a single Mo adatom on one layer of pseudomorphic Mo on Ru(0001) was studied in r2SCAN+rVV10 (remark: the added element's arrangement is assumed), where its shortest interatomic distance to Mo at the top of the lowest hopping barrier equals 2.38 angstrom, its zTS − z_top(clean) for the lowest-barrier hop equals 1.80 angstrom, its Bader charge at the transition state for the most favourable hop equals -0.04 e and its absolute Hirshfeld spin moment of the adatom at the saddle point of the easiest hop equals 0.00 μ_B.
Within optB88-vdW//rev-vdW-DF2, the N-transfer step from adsorbed NBN to the Rh(111) surface, NBN* → BN* + N* (remark: the same calculation in rev-vdW-DF2 missed its lab check) is found to have an activation energy (Ea) relative to the adsorbed reactant state of 1.07 eV.
Within optB88-vdW//rev-vdW-DF2, CCCC* dissociation to 2 C2* on the Si termination of CoSi₂(111) (remark: not checked against measurements; the surface itself rearranges) is found to have a ΔE_rxn (species adsorbed separately) of 0.20 eV.
Within vdW-DF2, ZrCp(NMe2)3 adsorbed on TiN(111), with a full layer of O in the places of the next N (coverage 0.68 per nm², intact) (remark: an idealized termination; a bond of the surface opens) is found to have a shortest N-Ti bond length between adsorbate and surface of 2.09 angstrom.
Within RPBE//rev-vdW-DF2, adsorbed cyclo-CH₂CH₂CH₂CH₂CH on the (111) surface of molybdenum (remark: the same calculation in rev-vdW-DF2 missed its lab check) is found to have a reaction energy of formation from gaseous CH₄ and gaseous H₂ of 4.80 eV.
a free pair of neutral nitrogen and niobium atoms (sign convention: + for a positive Nb end, state: lowest found) was studied in scalar-relativistic r2SCAN, where its dipole moment at R = 1 Å equals 1.52 D, its dipole moment at R = 1.1 Å equals -1.39 D, its dipole moment at R = 1.2 Å equals -0.34 D, its dipole moment at R = 1.3 Å equals 0.71 D, its dipole moment at R = 1.4 Å equals 1.68 D and its dipole moment at R = 1.5 Å equals 2.53 D.
A surface O atom (bonded to Si, and to Zr of the adsorbate; 0.4 Å below the adsorbate-free surface's top heavy atom) beside the adsorbed product of the step O-H* + Zr(NEtMe)4 → O-Zr(NEtMe)3* + HNEtMe on hydroxylated α-cristobalite SiO₂(101) (single silanols, 4.9 OH/nm²) (surface coverage 0.61 nm⁻²) was studied in r2SCAN+rVV10 (remark: the product may have lower forms), where its bonded O–Si distance equals 1.59 angstrom and its surface–adsorbate O–Zr bond length equals 2.01 angstrom.
Br₃GaLa₃ (Pm-3m) (cell and coordinates from the r²SCAN meta-GGA) was studied in r2SCAN+SOC + Boltzmann transport with a constant relaxation time (remark: the same calculation in r2SCAN missed its lab check on Hall coefficients for a constant mean free path; without dispersion, so weakly bound layers or chains may lie too far apart), where its ordinary Hall coefficient for ωcτ ≪ 1 at 295 K (RH < 0 for electrons) equals -5.11 ×10⁻¹⁰ m³/C.